Calculated properties

PBEsol predicts that cubic SrTiF6 [Fm-3m] has a bulk modulus B0 of 54 GPa.
HSE06 gives hexagonal ZrCuGe [P63/mmc] a bulk modulus B0 of 140 GPa.
PET-OMAD-S (machine-learned potential) gives tetragonal Y3Rh2In [P4/mmm] a bulk modulus B0 of 83 GPa.
PET-OMAD-S (machine-learned potential) predicts that cubic BaSrSi [F-43m] has a bulk modulus B0 of 22 GPa.
HSE06 predicts that cubic NbMn [Pm-3m] has a bulk modulus B0 of 235 GPa.
PBEsol gives tetragonal Zr3TiCo4Si4 [I4mm] a bulk modulus B0 of 176 GPa.
HISS+SOC gives CsK4CuO2S [P4/mmm] a bulk modulus B0 of 28 GPa.
PBEsol predicts that KHI2 [I4/mcm] has a bulk modulus B0 of 11 GPa.
PBEsol predicts that Na2YAgI2Br4 [P1] has a bulk modulus B0 of 17 GPa.
PBEsol gives tetragonal CaSiN2 [I-42d] a bulk modulus B0 of 143 GPa.
PBEsol gives tetragonal ScAgCr2O8 [I-4m2] a bulk modulus B0 of 112 GPa.
HSE06 predicts that hexagonal Sc2PBi [P63/mmc] has a bulk modulus B0 of 82 GPa.
r2SCAN predicts that Sc2AsSe [Pmmn] has a bulk modulus B0 of 88 GPa.
PET-MAD-S 1.6 (machine-learned potential) gives orthorhombic BaHgSe2 [Amm2] a bulk modulus B0 of 34 GPa.
HSE06 gives monoclinic In4HfO8 [C2/m] a bulk modulus B0 of 133 GPa.
rev-vdW-DF2 gives cubic Ir2ZnGe [Fm-3m] a bulk modulus B0 of 225 GPa.